Relaxed structures from a DFT study of interstitial O near the interface of Al2O3 on Ga-terminated GaAs(001)

They can include metastable forms and reference structures, such as a clean host or a free molecule. Learned potentials proposed many of the starting structures, and made any amorphous part.

A periodic cell (Al56As48Ga56H2O96, charge -2), relaxed in r2SCAN:
258
Lattice="11.3358 0 0 0 11.3358 0 -0.0466 0.1965 31.2178" pbc="T T T"
O 1.878 4.329 0.115
Ga 8.055 2.724 0.179
Ga 8.601 8.603 0.173
Ga 2.58 8.819 0.255
Ga 0.136 11.272 0.303
Ga 5.256 0.486 0.495
Ga 2.851 3.05 0.916
As 9.723 4.323 1.333
As 6.912 7.235 1.403
As 1.244 7.168 1.491
As 4.108 10.073 1.72
As 9.883 10.061 1.692
As 1.328 1.444 1.839
As 6.964 1.463 1.884
As 4.402 4.502 1.971
Ga 8.379 5.862 2.823
Ga 11.168 3.024 2.934
Ga 2.714 5.903 3.027
Ga 5.704 8.639 2.977
Ga 11.279 8.578 3.034
Ga 2.767 0.097 3.229
Ga 8.478 0.054 3.172
Ga 5.723 3.002 3.309
As 1.316 4.393 4.418
As 9.833 7.157 4.426
As 9.85 1.602 4.492
As 7.152 4.487 4.543
As 4.188 7.293 4.453
As 1.327 9.99 4.547
As 4.201 1.556 4.592
As 7.007 10.025 4.554
Ga 11.265 0.142 5.888
Ga 2.727 2.994 5.902
Ga 8.478 3.004 5.945
Ga 5.594 5.84 5.863
Ga 11.27 5.802 5.87
Ga 2.792 8.634 5.938
Ga 8.45 8.575 5.889
Ga 5.629 0.139 5.973
As 1.345 1.541 7.343
As 4.189 4.407 7.305
As 1.356 7.209 7.334
As 7.012 7.204 7.35
As 9.859 10.038 7.309
As 7.049 1.581 7.361
As 9.894 4.393 7.365
As 4.196 10.051 7.372
Ga 8.464 0.124 8.73
Ga 5.595 2.986 8.745
Ga 2.788 5.81 8.736
Ga 11.283 8.643 8.746
Ga 2.77 0.126 8.767
Ga 11.273 2.951 8.766
Ga 8.435 5.782 8.756
Ga 5.615 8.632 8.769
As 1.377 4.375 10.137
As 4.201 1.543 10.171
As 9.862 1.516 10.197
As 7.02 4.371 10.205
As 4.183 7.228 10.195
As 9.848 7.222 10.161
As 1.364 10.039 10.216
As 7.054 10.057 10.159
Ga 11.3 5.8 11.527
Ga 5.641 0.121 11.572
Ga 11.289 0.126 11.639
Ga 8.41 2.897 11.612
Ga 2.756 2.95 11.554
Ga 5.612 5.824 11.602
Ga 8.442 8.637 11.591
Ga 2.778 8.623 11.663
As 9.906 4.343 12.912
As 4.154 4.374 12.943
As 1.385 1.565 13.041
As 1.329 7.153 13.04
As 6.995 7.284 13.033
As 9.881 10.002 13.045
As 4.263 10.068 13.029
As 6.999 1.484 13.092
Ga 8.494 5.786 14.23
Ga 2.888 0.187 14.424
Ga 5.493 2.97 14.391
Ga 11.284 3.008 14.433
Ga 2.78 5.726 14.435
Ga 11.308 8.608 14.492
Ga 8.435 11.337 14.491
Ga 5.552 8.635 14.58
As 7.001 4.464 15.563
As 9.88 1.51 15.796
As 9.839 7.058 15.824
As 1.589 9.986 15.769
As 4.006 7.218 15.878
As 4.125 1.666 15.982
As 1.371 4.329 15.958
As 7.091 9.969 16.084
Ga 8.224 2.912 16.881
Ga 0.229 0.2 16.971
Ga 5.618 5.838 17.024
Ga 5.813 0.409 17.218
Ga 0.167 5.98 17.328
Ga 8.206 8.025 17.35
Ga 2.387 2.728 17.616
Ga 2.643 8.594 17.691
O 6.999 1.788 17.868
O 0.905 7.683 17.903
H 5.024 4.78 18.011
O 6.663 7.163 17.951
O 1.293 1.238 18.191
O 8.705 3.708 18.446
O 11.175 10.4 18.412
O 4.31 8.386 18.633
O 4.782 11.247 18.678
Al 11.106 8.698 18.823
O 11.258 5.075 18.923
O 9.428 7.997 18.863
O 2.835 3.884 19.014
O 2.327 9.979 19.218
Al 7.537 2.421 19.494
Al 5.806 7.607 19.549
Al 1.116 11.285 19.563
Al 10.033 3.861 19.672
Al 4.041 9.74 19.793
Al 5.196 0.791 20.112
O 6.382 3.763 20.078
Al 4.36 4.043 20.137
Al 1.379 4.75 20.155
O 4.893 6.029 20.238
O 6.912 0.753 20.305
O 9.137 2.281 20.277
O 1.866 6.607 20.299
O 0.34 3.157 20.352
O 7.331 6.886 20.397
O 6.086 9.303 20.388
Al 8.869 7.673 20.583
O -0.012 8.599 20.596
O 4.34 2.228 20.716
Al 7.236 5.175 20.81
O 10.889 11.26 20.751
O 9.043 4.888 20.85
O 1.846 0.881 21.005
Al 3.446 6.686 21.072
O 8.732 9.35 21.111
O 3.872 8.426 21.152
Al 7.32 10.485 21.196
O 4.272 11.006 21.166
Al 9.736 1.107 21.339
O 3.03 4.649 21.304
Al 0.553 7.066 21.434
Al 10.399 9.793 21.601
Al 0.898 2.209 21.69
O 0.3 5.274 21.655
Al 3.374 1.166 21.84
O 9.89 7.113 22.025
O 8.565 0.221 22.213
Al 5.011 9.24 22.295
Al 9.98 5.233 22.392
O 6.779 5.181 22.526
O 10.762 1.811 22.605
O 2.158 2.732 22.843
O 6.462 10.306 22.829
O 3.522 6.551 22.934
O 1.036 7.646 23.05
O 6.051 7.841 23.029
Al 2.929 4.508 23.096
O 6.674 2.052 23.235
O 9.019 3.8 23.285
Al 5.384 6.159 23.322
O 10.768 9.687 23.32
O 3.988 0.77 23.444
Al 7.231 3.739 23.488
O 4.626 4.364 23.54
O 3.717 9.352 23.625
Al 7.676 0.305 23.764
Al 10.636 7.585 23.857
Al 2.614 7.874 23.89
Al 9.844 2.412 23.998
O 10.605 5.789 24.011
Al 7.166 8.8 24.109
Al 5.351 1.512 24.249
O 1.51 0.651 24.288
Al 0.395 10.64 24.488
Al 3.074 10.849 24.48
O 8.265 10.147 24.551
Al 1.561 2.596 24.66
O 2.043 4.435 24.656
O 8.8 7.788 24.651
O 8.757 1.365 24.842
O 11.155 3.044 24.936
O 1.759 9.625 25.027
O 6.796 4.142 25.13
O 5.285 6.239 25.072
O 6.44 0.44 25.214
Al 4.994 4.379 25.312
O 4.668 2.571 25.422
Al 10.827 4.753 25.382
Al 9.49 9.362 25.532
O 2.318 7.139 25.555
O 11.016 8.138 25.591
O 6.116 8.905 25.622
O 10.625 10.754 25.838
O 4.002 11.346 25.942
O 9.336 5.086 26.287
Al 1.328 8.427 26.299
Al 7.797 1.13 26.449
O 2.045 2.25 26.39
Al 2.236 5.464 26.384
Al 5.864 7.272 26.355
Al 5.652 10.463 26.401
Al 9.001 7.048 26.505
Al 3.732 1.707 26.589
O 3.831 4.653 26.589
Al 7.572 4.559 26.682
O 0.499 5.143 26.734
O 7.372 6.492 26.736
O 7.916 2.771 27.066
O 8.878 8.866 27.099
O 4.687 7.154 27.641
Al 10.569 11.088 27.573
O 6.689 11.435 27.618
O 9.08 0.645 27.776
Al 0.917 2.309 27.828
O 2.116 9.049 27.772
O 6.128 4.64 27.852
O 4.818 9.782 27.879
O 10.702 3.093 28.011
O 9.963 6.879 28
O 0.726 0.558 28.059
Al 10.487 5.14 28.128
Al 4.384 5.403 28.14
O 4.439 1.662 28.179
O 2.498 5.84 28.184
Al 3.739 8.437 28.406
Al 9.034 2.648 28.451
O 11.027 9.681 28.506
O 8.762 4.483 28.826
Al 9.669 8.518 28.786
Al 4.834 11.281 28.782
Al 1.468 10.381 28.932
O 2.008 2.961 29.046
Al 7.706 11.408 29.23
Al 7.116 5 29.298
O 3.054 11.364 29.307
Al 3.259 1.829 29.515
Al 2.053 4.826 29.622
O 0.216 5.367 29.566
O 8.434 9.801 29.717
O 4.013 4.771 29.776
O 8.332 1.767 29.874
O 6.315 6.388 29.951
O 3.469 8.383 30.087
O 6.013 11.433 30.098
H 10.79 0.951 30.366
O 9.818 7.707 30.487
O 6.686 3.956 30.678
O 1.206 10.163 30.712
O 3.955 1.999 31.097
Ga 5.29 5.317 31.055
Ga 10.917 6.201 31.098

A periodic cell (Al56As48Ga56H2O96, charge +2), relaxed in HSE06:
258
Lattice="11.3358 0 0 0 11.3358 0 -0.0466 0.1965 31.2178" pbc="T T T"
Ga 5.869 5.751 0.104
Ga 8.638 8.712 0.109
Ga 8.081 2.807 0.199
Ga 2.588 8.847 0.174
Ga 0.067 11.199 0.236
O 2.507 4.182 0.352
Ga 5.356 0.326 0.475
Ga 2.956 2.451 1.111
As 9.755 4.317 1.341
As 3.768 5.093 1.305
As 1.129 7.298 1.456
As 7.055 7.321 1.511
As 4.065 10.034 1.71
As 9.816 10.081 1.707
As 6.962 1.457 1.828
As 1.159 1.272 1.948
O 4.264 3.503 2.02
Ga 8.41 5.742 2.906
Ga 11.111 3.016 3.01
Ga 5.568 8.627 3.035
Ga 2.424 6.069 3.147
Ga 11.149 8.591 3.083
Ga 8.412 0.066 3.192
Ga 5.584 2.804 3.293
Ga 2.709 11.294 3.316
As 1.268 4.351 4.441
As 6.955 4.427 4.438
As 9.785 1.578 4.511
As 9.769 7.111 4.451
As 4.115 7.242 4.467
As 6.964 9.976 4.532
As 4.107 1.45 4.644
As 1.231 9.91 4.601
Ga 11.197 0.115 5.944
Ga 8.338 2.965 5.923
Ga 11.196 5.749 5.928
Ga 5.516 5.784 5.909
Ga 8.383 8.536 5.932
Ga 5.573 0.047 6.02
Ga 2.685 2.947 5.965
Ga 2.71 8.575 6.011
As 9.777 4.34 7.34
As 4.133 4.36 7.334
As 9.795 9.996 7.322
As 1.279 1.51 7.362
As 6.977 1.525 7.359
As 1.285 7.143 7.365
As 6.941 7.161 7.35
As 4.128 9.992 7.398
Ga 2.712 0.091 8.807
Ga 8.407 0.086 8.764
Ga 5.544 2.935 8.786
Ga 11.182 2.918 8.783
Ga 8.369 5.746 8.786
Ga 2.729 5.761 8.79
Ga 5.552 8.581 8.813
Ga 11.222 8.606 8.787
As 1.302 4.329 10.146
As 4.147 1.503 10.19
As 9.804 1.478 10.209
As 6.968 4.331 10.216
As 4.128 7.182 10.218
As 9.789 7.182 10.172
As 1.312 10.001 10.227
As 6.997 10.016 10.169
Ga 5.597 0.086 11.604
Ga 2.7 2.918 11.579
Ga 8.362 2.865 11.641
Ga 5.568 5.787 11.636
Ga 11.251 5.772 11.557
Ga 8.392 8.605 11.618
Ga 11.246 0.097 11.664
Ga 2.732 8.591 11.695
As 9.86 4.312 12.924
As 4.108 4.342 12.957
As 4.22 10.031 13.044
As 9.843 9.97 13.049
As 1.342 1.531 13.057
As 6.957 1.456 13.105
As 1.291 7.125 13.055
As 6.951 7.251 13.051
Ga 8.461 5.761 14.256
Ga 2.856 0.16 14.446
Ga 5.456 2.946 14.413
Ga 11.248 2.987 14.449
Ga 2.747 5.703 14.46
Ga 11.279 8.591 14.511
Ga 8.409 11.313 14.499
Ga 5.519 8.613 14.608
As 6.967 4.437 15.586
As 9.852 1.484 15.8
As 9.822 7.039 15.83
As 1.562 9.961 15.787
As 3.981 7.193 15.909
As 4.102 1.636 15.996
As 1.34 4.309 15.962
As 7.072 9.95 16.083
Ga 8.208 2.888 16.899
Ga 0.213 0.196 16.987
Ga 5.609 5.828 17.059
Ga 5.812 0.396 17.231
Ga 0.159 5.981 17.336
Ga 8.204 8.024 17.353
Ga 2.377 2.717 17.61
Ga 2.644 8.578 17.704
O 6.988 1.774 17.9
O 0.899 7.684 17.911
O 6.664 7.164 17.956
H 5.024 4.76 18.063
O 1.29 1.236 18.191
O 11.172 10.416 18.444
O 8.719 3.671 18.465
O 4.316 8.384 18.665
O 4.807 11.214 18.702
Al 11.106 8.711 18.818
O 11.266 5.076 18.932
O 9.43 8.023 18.862
O 2.839 3.873 19.003
O 2.328 9.98 19.221
Al 7.565 2.43 19.507
Al 5.835 7.618 19.552
Al 1.131 11.292 19.56
Al 10.042 3.87 19.688
Al 4.026 9.745 19.797
Al 5.242 0.773 20.111
O 6.404 3.775 20.082
Al 4.403 4.03 20.076
Al 1.398 4.748 20.124
O 4.954 6.064 20.241
O 6.95 0.741 20.328
O 9.148 2.309 20.334
O 1.904 6.593 20.283
O 0.355 3.169 20.361
O 7.372 6.91 20.396
O 6.09 9.298 20.465
Al 8.91 7.687 20.587
O -0.016 8.589 20.595
O 4.381 2.216 20.692
Al 7.253 5.2 20.792
O 10.928 11.277 20.794
O 9.068 4.917 20.866
O 1.882 0.886 21.01
Al 3.489 6.692 21.033
O 8.759 9.359 21.137
O 3.839 8.446 21.182
Al 7.362 10.498 21.21
O 4.309 11.006 21.194
O 3.105 4.647 21.267
Al 9.772 1.127 21.364
Al 0.601 7.072 21.409
Al 10.425 9.8 21.607
Al 0.928 2.212 21.674
O 0.339 5.294 21.662
Al 3.42 1.17 21.815
O 9.916 7.131 22.065
O 8.608 0.234 22.237
Al 5.054 9.272 22.236
Al 10.024 5.265 22.393
O 6.787 5.199 22.514
O 10.806 1.838 22.638
O 2.182 2.747 22.835
O 3.577 6.542 22.911
O 6.511 10.324 22.857
Al 2.999 4.477 23.018
O 1.082 7.688 23.017
O 6.073 7.873 23.032
O 6.718 2.098 23.248
O 9.064 3.858 23.319
Al 5.426 6.186 23.297
O 10.779 9.691 23.347
O 4.013 0.852 23.463
Al 7.274 3.783 23.467
O 4.651 4.363 23.599
O 3.763 9.406 23.614
Al 7.703 0.352 23.758
Al 10.682 7.615 23.824
Al 2.689 7.919 23.764
Al 9.886 2.467 24.009
O 10.678 5.819 24.043
Al 7.182 8.878 24.057
O 1.532 0.7 24.323
Al 5.372 1.625 24.253
Al 0.413 10.681 24.477
Al 3.117 10.893 24.46
Al 1.576 2.569 24.625
O 2.062 4.439 24.569
O 8.28 10.201 24.591
O 8.834 7.818 24.675
O 8.798 1.41 24.85
O 11.2 3.079 24.988
O 1.791 9.7 25.017
O 6.85 4.176 25.122
O 5.364 6.264 25.059
O 6.461 0.518 25.215
Al 5.042 4.448 25.361
Al 10.947 4.803 25.409
O 4.715 2.647 25.505
O 2.369 7.186 25.457
Al 9.522 9.378 25.496
O 11.057 8.148 25.591
O 6.17 8.961 25.601
O 10.646 10.776 25.84
O 4.031 11.392 25.947
Al 2.308 5.472 25.993
Al 1.378 8.462 26.209
Al 5.933 7.339 26.293
Al 5.698 10.523 26.333
Al 7.83 1.196 26.408
O 2.084 2.328 26.424
O 9.471 5.12 26.362
Al 9.072 7.078 26.496
Al 3.755 1.728 26.592
Al 7.662 4.582 26.625
O 3.816 4.875 26.643
O 0.708 5.217 26.773
O 7.424 6.493 26.773
O 8.016 2.823 27.05
O 8.936 8.871 27.101
O 4.657 7.254 27.516
O 6.703 0.193 27.612
Al 10.584 11.113 27.554
O 2.135 9.015 27.74
O 9.111 0.7 27.821
Al 0.941 2.325 27.822
O 6.156 4.528 27.782
O 4.902 9.829 27.83
O 0.747 0.583 28.049
O 10.063 6.893 28.022
O 10.763 3.179 28.055
Al 10.534 5.153 28.132
O 4.404 1.697 28.216
Al 4.652 5.567 28.173
Al 3.802 8.546 28.361
Al 9.08 2.688 28.451
O 11.053 9.72 28.507
Al 9.718 8.544 28.734
Al 4.938 11.327 28.705
O 8.78 4.518 28.867
Al 1.477 10.36 28.867
O 1.928 2.849 29.246
Al 7.089 4.932 29.23
O 3.306 5.355 29.215
O 3.099 11.262 29.247
Al 7.754 11.473 29.185
Al 3.209 1.668 29.521
O 5.958 6.261 29.549
O 0.301 5.306 29.695
O 8.465 9.859 29.69
Al 1.944 4.597 29.821
O 8.293 1.881 29.873
O 3.53 8.409 30.049
O 6.071 11.41 30.063
H 10.74 0.959 30.352
O 9.772 7.726 30.451
O 1.215 10.182 30.659
O 6.814 4.307 30.871
O 3.995 1.84 31.073
Ga 10.83 6.295 31.13

A periodic cell (Al56As48Ga56H2O96, charge +1, net moment 1 μB), relaxed in HSE06:
258
Lattice="11.3358 0 0 0 11.3358 0 -0.0466 0.1965 31.2178" pbc="T T T"
Ga 8.697 8.744 0.125
Ga 8.119 2.79 0.217
Ga 5.963 5.749 0.163
Ga 2.578 8.836 0.192
O 2.221 4.111 0.347
Ga 0.115 11.239 0.272
Ga 5.316 0.365 0.47
Ga 2.891 2.594 1.038
As 9.786 4.308 1.356
As 1.151 7.271 1.473
As 7.132 7.372 1.503
As 4.104 5.193 1.579
As 4.077 10.032 1.714
As 9.864 10.104 1.724
As 6.972 1.435 1.824
As 1.231 1.265 1.972
O 4.272 3.443 2.032
Ga 8.428 5.746 2.901
Ga 11.16 2.991 2.994
Ga 5.588 8.623 3.028
Ga 11.182 8.584 3.078
Ga 8.431 0.063 3.194
Ga 2.468 6.065 3.152
Ga 5.581 2.774 3.279
Ga 2.731 11.282 3.33
As 1.293 4.351 4.443
As 6.944 4.427 4.417
As 9.796 1.591 4.511
As 9.789 7.113 4.455
As 4.112 7.287 4.505
As 6.978 9.976 4.539
As 1.244 9.908 4.62
As 4.124 1.434 4.665
Ga 11.202 0.121 5.935
Ga 8.34 2.983 5.904
Ga 11.219 5.749 5.92
Ga 5.518 5.798 5.889
Ga 8.397 8.534 5.928
Ga 5.592 0.047 6.03
Ga 2.7 2.948 5.961
Ga 2.725 8.604 6.041
As 9.787 4.347 7.335
As 4.147 4.366 7.332
As 6.95 7.16 7.349
As 9.806 9.999 7.324
As 1.288 1.513 7.363
As 6.996 1.535 7.362
As 1.298 7.147 7.375
As 4.144 10.01 7.428
Ga 2.72 0.107 8.814
Ga 8.419 0.09 8.759
Ga 5.555 2.942 8.778
Ga 11.189 2.922 8.773
Ga 2.74 5.761 8.786
Ga 8.38 5.75 8.778
Ga 5.566 8.58 8.814
Ga 11.231 8.608 8.783
As 1.308 4.332 10.145
As 4.157 1.517 10.196
As 9.814 1.482 10.21
As 6.978 4.336 10.216
As 4.137 7.183 10.221
As 9.795 7.186 10.174
As 1.319 10.006 10.23
As 7.008 10.022 10.171
Ga 5.603 0.09 11.599
Ga 2.705 2.925 11.578
Ga 8.369 2.869 11.636
Ga 5.577 5.789 11.633
Ga 11.257 5.774 11.551
Ga 8.399 8.609 11.616
Ga 11.253 0.1 11.661
Ga 2.739 8.594 11.69
As 9.866 4.316 12.923
As 4.113 4.348 12.959
As 4.227 10.036 13.043
As 1.349 1.535 13.057
As 6.963 1.459 13.105
As 1.295 7.128 13.053
As 6.957 7.255 13.051
As 9.848 9.974 13.051
Ga 8.465 5.763 14.251
Ga 2.861 0.163 14.442
Ga 5.46 2.948 14.409
Ga 11.252 2.99 14.445
Ga 2.751 5.707 14.457
Ga 11.283 8.593 14.507
Ga 8.411 11.316 14.497
Ga 5.522 8.616 14.604
As 6.971 4.441 15.583
As 9.855 1.488 15.799
As 9.823 7.042 15.828
As 1.565 9.964 15.784
As 3.983 7.197 15.906
As 4.104 1.64 15.995
As 1.343 4.312 15.961
As 7.073 9.953 16.083
Ga 8.21 2.891 16.896
Ga 0.214 0.197 16.982
Ga 5.609 5.829 17.055
Ga 5.812 0.399 17.23
Ga 0.158 5.982 17.332
Ga 8.202 8.025 17.35
Ga 2.377 2.72 17.609
Ga 2.643 8.582 17.699
O 6.99 1.777 17.895
O 0.898 7.684 17.907
O 6.661 7.165 17.954
H 5.022 4.759 18.055
O 1.289 1.236 18.187
O 11.171 10.414 18.437
O 8.716 3.677 18.461
O 4.316 8.389 18.656
O 4.804 11.221 18.699
Al 11.104 8.709 18.814
O 11.262 5.077 18.926
O 9.427 8.02 18.859
O 2.835 3.877 19.002
O 2.327 9.981 19.217
Al 7.56 2.431 19.504
Al 5.827 7.619 19.549
Al 1.128 11.292 19.556
Al 10.039 3.871 19.684
Al 4.027 9.747 19.794
Al 5.233 0.778 20.112
O 6.4 3.776 20.079
Al 4.397 4.037 20.078
Al 1.393 4.75 20.124
O 4.943 6.06 20.233
O 6.943 0.745 20.323
O 9.145 2.306 20.323
O 1.899 6.594 20.282
O 0.352 3.169 20.355
O 7.363 6.909 20.394
O 6.087 9.301 20.455
Al 8.901 7.687 20.583
O -0.016 8.59 20.589
O 4.373 2.221 20.69
Al 7.247 5.199 20.795
O 10.921 11.277 20.785
O 9.061 4.915 20.86
O 1.876 0.886 21.002
Al 3.483 6.691 21.037
O 8.754 9.362 21.124
O 3.844 8.443 21.171
Al 7.354 10.498 21.208
O 4.3 11.01 21.189
O 3.098 4.649 21.269
Al 9.764 1.125 21.358
Al 0.593 7.072 21.407
Al 10.42 9.799 21.6
Al 0.921 2.21 21.669
O 0.328 5.294 21.652
Al 3.409 1.177 21.817
O 9.909 7.132 22.055
O 8.598 0.234 22.23
Al 5.05 9.268 22.24
Al 10.015 5.263 22.39
O 6.782 5.199 22.514
O 10.796 1.84 22.627
O 2.183 2.739 22.824
O 3.571 6.547 22.91
O 6.503 10.322 22.85
Al 2.999 4.475 23.023
O 1.076 7.684 23.013
O 6.069 7.87 23.028
O 6.708 2.098 23.25
O 9.053 3.854 23.311
Al 5.419 6.184 23.304
O 10.776 9.687 23.334
O 4.009 0.848 23.458
Al 7.263 3.783 23.477
O 4.651 4.368 23.6
O 3.755 9.402 23.606
Al 7.696 0.344 23.757
Al 10.676 7.615 23.823
Al 2.678 7.917 23.775
Al 9.875 2.462 24.003
O 10.669 5.818 24.029
Al 7.175 8.865 24.068
O 1.521 0.689 24.301
Al 5.367 1.614 24.259
Al 0.406 10.668 24.474
Al 3.11 10.89 24.456
Al 1.569 2.565 24.619
O 2.057 4.435 24.56
O 8.276 10.19 24.58
O 8.82 7.809 24.675
O 8.793 1.4 24.841
O 11.192 3.08 24.97
O 1.789 9.689 25.01
O 6.846 4.184 25.129
O 5.355 6.27 25.061
O 6.457 0.505 25.209
Al 5.038 4.448 25.371
Al 10.924 4.802 25.4
O 4.709 2.644 25.5
O 2.357 7.179 25.457
Al 9.513 9.37 25.501
O 11.052 8.154 25.577
O 6.16 8.953 25.606
O 10.637 10.77 25.832
O 4.026 11.39 25.936
Al 2.294 5.461 26.001
Al 1.369 8.458 26.215
O 9.447 5.124 26.338
Al 5.912 7.332 26.311
Al 5.691 10.518 26.344
Al 7.827 1.176 26.41
O 2.072 2.313 26.397
Al 9.042 7.071 26.5
Al 3.746 1.726 26.59
Al 7.651 4.573 26.649
O 3.806 4.869 26.63
O 0.683 5.221 26.751
O 7.401 6.49 26.788
O 7.994 2.805 27.038
O 8.923 8.871 27.099
O 4.643 7.244 27.532
O 6.707 0.175 27.605
Al 10.576 11.102 27.551
O 2.126 9.013 27.737
O 9.107 0.694 27.808
Al 0.927 2.315 27.805
O 6.125 4.516 27.781
O 4.886 9.826 27.829
O 0.736 0.57 28.03
O 10.743 3.171 28.022
O 10.039 6.892 28.009
Al 10.52 5.154 28.126
O 4.4 1.685 28.207
Al 4.607 5.552 28.201
Al 9.069 2.678 28.434
Al 3.787 8.539 28.368
O 11.05 9.707 28.496
Al 9.714 8.539 28.739
Al 4.906 11.317 28.72
O 8.741 4.513 28.81
Al 1.469 10.358 28.878
O 1.915 2.832 29.189
Al 7.057 4.906 29.233
O 3.21 5.347 29.158
O 3.082 11.269 29.241
Al 7.741 11.47 29.191
Al 3.195 1.683 29.514
O 5.907 6.208 29.584
O 0.247 5.31 29.661
O 8.474 9.867 29.692
O 8.298 1.875 29.867
Al 1.896 4.574 29.872
O 3.523 8.446 30.05
O 6.055 11.417 30.062
H 10.773 0.984 30.379
O 9.797 7.735 30.451
O 1.209 10.18 30.668
O 6.875 4.303 30.888
O 3.971 1.858 31.063
Ga 10.853 6.282 31.125
